Calculated properties

compound	symmetry	case	functional	remark	result
In-Zn-O in the amorphous phase (In:Zn at. ratio 2:1)	-	O atom (bonded to 3 In and 1 Zn; 2.97 Å from the defect) at interstitial H (charge -1; as a hydroxyl; nearest metals In at 2.4 Å, In at 2.5 Å, In at 2.6 Å, Zn at 2.6 Å and In at 2.9 Å)	DFT (r2SCAN)	not checked against measurements; a learned potential made the glass; the structure isn't a minimum in HSE06; it may ionize in a larger cell; metals trap two of the electrons, and in HSE06 such forms are almost never as stable as charge +1; includes a lasting rearrangement of the glass; without the cell's charged background, about 0.2 eV higher per unit of positive charge; with the core hole its sign may differ	initial-state O 1s core-level shift (CLS) from the mean O binding energy in the defect-free film 0.56 eV; initial-state ΔBE(O 1s) vs. the same atom without the defect 0.35 eV
alpha-quartz silicon dioxide	-	pair made of substitutional Ge on the Si site and an O monovacancy, total magnetic moment 1 μB for q = -1 and 0 μB for q = -2	HISS	the same atoms are lower as another defect; such values missed their lab check	vertical excitation energy from the defect level to the CBM, initial charge state -2 2.31 eV; vertical emission energy for radiative hole capture at charge state -2 6.66 eV
alpha-quartz GeO2	P3121	interstitial H, charge +1, C1 symmetry, local vibrational mode: the 3rd highest of 3, a bend or wag of H across its bond to O, in a phonon gap	PBEsol at r2SCAN's lattice	its lab check passed, but had no case like this	harmonic vibrational frequency 761 1/cm
elemental silicon-I	-	pair made of Bi on a lattice site and Zn on a lattice site, charge 0, spin 1/2, about Cs symmetry, nucleus: Si with 4 Si at 2.35 to 2.36 Å, 3.76 Å from the atom with the most spin	hybrid DFT (HSE06)	probably depends on the cell's size	atomic spin population (Voronoi partitioning) 0.033 electrons; s-orbital spin population in the atom's PAW sphere 0.002 electrons; PAW-sphere p spin population of the atom 0.014 electrons; integrated d spin density inside the atomic PAW sphere 0.001 electrons
the gas-phase ion-pair formation e⁻ + PtCp2 → PtCp⁺ + Cp⁻ + e⁻	-	-	r2SCAN-D4//ωB97X-D3(BJ)	not checked against measurements; a ground state's spin is unsure	0 K thermochemical threshold energy 8.84 eV
hafnium dioxide	Pca21	native O interstitial, total magnetic moment 1 μB for q = +1 and 0 μB for q = 0	hybrid DFT (HSE06)	one charge is never the lowest (negative U); the carrier changes its orbital on the way; such barriers missed their lab check, and real ones can be far lower	Marcus barrier height for hole trapping at the defect with charge 0 0.04 eV
the aqueous equilibrium [TiO(C2H3O2)2(H2O)2] ⇌ [Ti(C2H3O2)2(OH)3]⁻ + H⁺	-	ligand, in any protonation state: acetate	LC-ωPBE-D3(BJ)/SMD//B3LYP-D4 with no outer waters and a literature proton hydration energy	the same calculation in ωB97M-V/SMD missed its lab check; the method's mean absolute error on like measurements is 4.1 log units	ionisation constant pKa at 25 °C 6.4
cuprite dicopper oxide	-	interstitial Mn	hybrid DFT (HSE06)	a lower state may be missing; the guest may have taken a host atom's site; this method missed its lab check	lowest stable defect charge state 0.00 e
surface reaction SiCl4(ad) → SiCl3(ad) + Cl(ad) on the Si termination of C54-TiSi2(111) in the presence of 5.9 preadsorbed I atoms per nm²	-	simulation cell of 1.36 nm² in the surface plane	harmonic transition-state theory on RPBE//rev-vdW-DF2	the layer has a lower arrangement that the search missed; the barrier may be too high, as the path starts above the reactants' lowest state; the layer rearranges into a higher form than its reference, and a lower one may exist; DFT didn't follow the whole path; may be too fast, as any rise to the separated fragments isn't counted	common logarithm of the reaction probability per surface collision from the gas phase at 300 °C, layer blocking not included -30.6
Al7InN8	Cm	substitutional Sb on the In site, chemically ordered alloy	hybrid DFT (HSE06)	-	lowest stable defect charge state 0.00 e
monoclinic HfO2, space group P21/c, doped with lutetium (6.25% of cation sites) and containing 1.56% compensating oxygen vacancies	-	in-plane lattice fixed to the polar phase's (111) plane at 0% biaxial strain, most stable orientation of this phase, one Hf30Lu2O63 special quasirandom structure	r2SCAN+rVV10	the monoclinic phase is strongly distorted	volume/cation 35.05 Å³; mean in-plane stress (tensile positive) 3.1 GPa
Hf0.5Zr0.5O2:(Ga,P) in the polar Pca2₁ phase, on 6.25% and 6.25% of cation sites respectively	-	stress-free, Hf14Zr14Ga2P2O64 SQS supercell, one configuration	hybrid DFT (HSE06)	not checked against measurements	mean high-frequency relative permittivity 4.36
SiF2 adsorbed on Pt(111)	-	-	r2SCAN+rVV10//rev-vdW-DF2	the same calculation in rev-vdW-DF2 missed its lab check on binding energies	ΔG of adsorption at 200 °C and a pressure of 10 Pa, harmonic adsorbate model -2.66 eV; ΔG of adsorption at 300 °C and a pressure of 10 Pa, harmonic adsorbate model -2.40 eV; ΔG of adsorption at 400 °C and a pressure of 10 Pa, harmonic adsorbate model -2.15 eV
Zr substituting for Ni at the Σ5 (210)[001] symmetric tilt grain boundary in CsCl-type NiAl	-	one Zr atom per 0.37 nm² of boundary, pulled along its normal at 0 K with the lateral lattice held, 88-site bicrystal 5.7 Å across at its narrowest with boundaries 14 Å apart, strain counted from the clean bicrystal's length	DFT (r2SCAN)	not fully relaxed	largest interstitial hole radius at 30% strain, measured to the nearest atom centre 3.6 Å; largest lateral slip between neighbouring atoms at 30% strain 2.5 Å
the reaction Al(CH3CH(CH2)CH3)2(iPr-amd)* → Al(CH3CH(CH2)CH3)(iPr-amd)* + CH3CH(CH2)CH3* on Al/Cu-terminated η2-CuAl(001) (axes b < c < a)	-	iPr-amd: N,N'-diisopropylacetamidinate	harmonic transition-state theory on RPBE//rev-vdW-DF2	the reactant is unbound in this method, so this means little	log10(k_f/s⁻¹) at 200 °C 12.0; log10(k_f/s⁻¹) at 300 °C 12.3; log10(k_f/s⁻¹) at 400 °C 12.5
H-covered (0001) surface of AlN	-	reaction AlCH3(g) + H* → AlH(CH3)* (insertion in a surface bond) at a surface Al atom, 0.75 ML H coverage, 1.00 nm² surface cell	r2SCAN+rVV10	-	Al–Al distance for the bond formed in the reaction, in the product 2.56 Å; Al-H bond length of the newly formed bond in the product 1.58 Å
amorphous In-Zn oxide (In:Zn = 1:2)	-	defect-free	HSE06 ΔSCF on r2SCAN geometries	such values missed their lab check; a learned potential made the glass	shift of the mean BE(O 1s) − BE(Zn 2p) versus crystalline ZnO, maximum over 7 quenched samples -0.40 eV; sample-to-sample variation (1σ) of the shift in the average O 1s minus Zn 2p binding-energy separation for 7 quenched samples 0.07 eV
AlCl2–Cl bond-breaking step AlCl3* → AlCl2* + Cl* on Al-terminated Al3Ta(110) with 8.6 CH3O nm⁻² preadsorbed	-	simulation cell of 1.4 nm² in the surface plane	harmonic transition-state theory on rev-vdW-DF2	this method missed its lab check on clean surfaces' barriers; the saddle has no imaginary mode on a rigid slab; the surface itself rearranges; counts from the reactant's rearranged layer; the top may be too high, as its layer is in a higher form than the reactant's; may be too fast, as any rise to the separated fragments isn't counted	common logarithm of the reaction probability per surface collision from the gas phase at 300 °C, layer blocking not included -14.9
gaseous NbCl5(SMe2)	-	name: pentachloro(dimethyl sulfide)niobium	r2SCAN-D4//ωB97X-D3(BJ)	not checked against measurements	vertical ionization energy 9.44 eV; vertical electron affinity 2.25 eV; adiabatic electron affinity EA_ad 2.71 eV; negative-ion vertical detachment energy 2.84 eV
monoclinic gallia	-	pair made of substitutional Zn on the Ga site and interstitial Li, lowest-energy configuration for each charge state	hybrid DFT (HSE06)	the supercell may bias an open shell's anisotropy; not checked against measurements	E_f(strained) − E_f(unstrained) for q = +2 at E_F = E_VBM, hydrostatic ΔV/V_0 = -1.5% 218 meV; E_f(strained) − E_f(unstrained) for q = +2 at E_F = E_VBM, hydrostatic ΔV/V_0 = +1.5% -213 meV; change in defect formation energy at -2% biaxial strain in the (001) plane for charge state +2, with the Fermi level at the VBM 380 meV; change in defect formation energy at +2% biaxial strain in the (001) plane for charge state +2, with the Fermi level at the VBM -336 meV; formation energy change ΔE_form at the VBM for defect charge +2 (uniaxial stress ∥ [100], -1% strain) 144 meV; formation energy change ΔE_form at the VBM for defect charge +2 (uniaxial stress ∥ [100], +1% strain) -146 meV
LaCl3(10-10) surface	-	reaction La(CF3COO)* + 2 Cl* → La vacancy + LaCl2(CF3COO)(g) at a top La atom (originally bonded to 8 Cl), lateral cell area of 1.96 nm²	RPBE//r2SCAN+rVV10	not checked against measurements	ΔE_des of the etch product 2.21 eV
hydroxylated anatase TiO2(001) surface (4.7 terminal OH/nm²)	-	Si atom (bonded to 2 N and 2 C) of intact adsorbed SiMe2(NMe2)2, surface coverage 0.78 nm⁻²	HSE06 ΔSCF on r2SCAN+rVV10 geometries	not checked against measurements; the real surface's full reconstruction is left out; at best metastable, as a reacted form is lower	XPS chemical shift of Si 2p3/2 relative to silicon bonded to 2 N and 2 C in gaseous BDMADMS 0.22 eV
a Ga vacancy near the interface of SiO2 on GaN(1-100)	-	6.2 Å into the GaN from interface 2, at a site bonded to 4 N	hybrid DFT (HSE06)	one site in one model; a metastable level; the defect moves or rebonds away from this site; a broken-symmetry spin state; this method missed its lab check	ε(+2/+1) − E_VBM, GaN 1.13 eV; trap level (+2/+1) below E_C of GaN 2.09 eV; defect level (+2/+1) above E_V of a-SiO2 2.40 eV; depth of the (+2/+1) defect level below the conduction band edge of amorphous SiO2 5.08 eV
single iron adatom at an A-type step, with its square microfacet, on Re(0001)	-	-	transition-state theory on RPBE with r2SCAN+rVV10's prefactor	the same calculation in r2SCAN+rVV10 missed its lab check on barriers	terrace hopping rate per path at 25 °C 8.9e+07 s⁻¹; terrace hopping rate per path at 100 °C 7.1e+08 s⁻¹; terrace hopping rate per path at 250 °C 7.6e+09 s⁻¹; terrace hopping rate per path at 400 °C 2.8e+10 s⁻¹
indium(III) phosphide	F-43m	Fe on In's site at the P core of the 90° Shockley partial, Burgers vector 1/6⟨112⟩, line along ⟨110⟩, glide plane (111), core structure: glide set, with the double-period reconstruction, one defect per 16.7 Å of line	HSE06 on r2SCAN geometries	the same calculation in r2SCAN missed its lab check in Si; includes the potential of a charged line, which depends on the cell	defect–dislocation interaction energy, attraction counted as positive, Fermi energy 0.55 eV above the valence band edge 0.49 eV; defect–dislocation interaction energy, attraction counted as positive, Fermi energy 1.35 eV above the valence band edge 0.56 eV
rhombohedral antimony tritelluride	R-3m	substitutional Pt on the Sb site, dopant-favourable growth limit, (Δμ_Pt, Δμ_Sb) = (-1.14, -0.23) eV with respect to the elements	r2SCAN+rVV10 with HSE06 band edges	an unsure finite-size correction; a lower state may be missing; not checked against measurements	formation energy at the VBM for charge state 0 1.26 eV; formation energy at the VBM for charge state -1 1.43 eV; formation energy with the Fermi level at midgap 1.21 eV
clean CoO(100) surface	-	reaction Co* + WCl6(g) → [1 W in Co's place, with 4 Cl adsorbed]* + CoCl2(g) at a top Co atom (originally bonded to 5 O), lateral cell area of 1.42 nm²	HSE06-D3(BJ)//r2SCAN+rVV10	not checked against measurements	conversion energy ΔE_conv -3.45 eV
Ga-Zn-O in the amorphous phase (Ga:Zn at. ratio 1:1)	-	O atom (bonded to 1 Ga and 2 Zn; 3.52 Å from the defect) at an O vacancy (charge 0; the missing O was bonded to 1 Ga and 3 Zn; nearest metals Zn at 1.6 Å, Ga at 1.6 Å, Zn at 1.8 Å, Ga at 3.0 Å and Zn at 3.0 Å)	LAK on r2SCAN geometries	such values missed their lab check; a learned potential made the glass	¹⁷O quadrupolar coupling constant C_Q 4.41 MHz
β-Si3N4(0001) with 6.0 NH2 and 6.0 NH per nm²	-	reaction N-H* + Mn(EtCp)2 → N-Mn(EtCp)* + EtCpH (first ligand exchange), 1.50 nm² cell	rev-vdW-DF2//r2SCAN+rVV10	r2SCAN+rVV10 missed its lab check on barriers; a higher saddle may lie on the way; a spin crossing wasn't calculated; the gas's spin state is unsure	TS energy vs. separated reactants 0.42 eV
bare Ru(0001)	-	band of the antisymmetric Ti-N stretch of N bonded to two C, Ru and Ti (mixed with the skeletal bend at N bonded to two C, Ru and Ti; one mode per cell) at the reacting site after the step Ti(NMe2)4 → Ti(NMe2)3* + NMe2*, 1.0 nm² cell	rev-vdW-DF2	such values missed their lab check in r2SCAN+rVV10; the product may have lower forms	harmonic frequency 527 1/cm
otherwise uncovered germanium (001) surface with 2×1 periodicity	-	reaction SnH3* → SnH2* + H* (decomposition of an adsorbed fragment; the group's H moves to a surface Ge atom that is bonded to its site, and its Sn atom bonds to a surface Ge atom that is bonded to its site) at neighbouring atoms of two dimers in one row (Ge-SnH3 and Ge-H), 2.56 nm² slab cell	HSE06-D3(BJ)//r2SCAN+rVV10	r2SCAN+rVV10 missed its lab check on barriers; a state with two lone dangling bonds may have a lower, spin-polarized form	activation barrier 0.30 eV; ΔE‡_rev 0.47 eV
bixbyite indium sesquioxide	Ia-3	substitutional Te on the O site, total magnetic moment 1 μB for q = +1 and 0 μB for q = 0	DFT (r2SCAN)	one charge is never the lowest (negative U); the host also self-traps holes; such barriers missed their lab check, and real ones can be far lower	classical barrier for hole capture at charge state 0 (configuration-coordinate diagram) 0.17 eV